r²SCAN gives Eu₃SiO₅ (P4/ncc) a volume of 14.1 Å³/atom.

r²SCAN gives Na₅HP₂O₈ (Pmn2₁) a density of 2.40 g/cm³, an energy above competing phases of 43 meV/atom and a cohesive energy of 4.56 eV/atom.

r²SCAN gives PtSnSe (Pca21) a density of 10.35 g/cm³, an energy above competing phases of -105 meV/atom and a cohesive energy of 4.44 eV/atom.

r2SCAN+U gives Ni2MnGeO6 (R3) a volume of 9.6 Å³/atom.

PET-OMAD, Reuss's bound at 300 K (on a structure that the potential relaxed and DFT didn't) predicts that MgAl₂S₄ (magnesium thioaluminate) (I-42m) has a Reuss bulk modulus at 300 K by a learned potential of 41 GPa.

a calculation of effective masses (r2SCAN on HSE06's structure, without spin-orbit coupling) predicts that PbSr₃S₄ (Pm-3m) has a mean hole mass of 0.20 mₑ, a density-of-states mass of the electrons of 0.794 mₑ, an electron mass in the lightest direction of 0.241 mₑ, an electron mass in the heaviest direction of 0.241 mₑ, an electrons' distance to the next band at their edge of 0.00 eV and a density-of-states mass of the holes of 0.186 mₑ.

r2SCAN+D3 predicts that Sr2CdCl4F2 (P-4m2) has a net magnetic moment of 0.00 μB/atom.

an optimally tuned hybrid (PBE-based, with a spin-orbit correction) predicts that cinnabar-type HgSe (P3221) has a calculated excess of the least direct gap over the band gap, by the optimally tuned hybrid of 0.02 eV.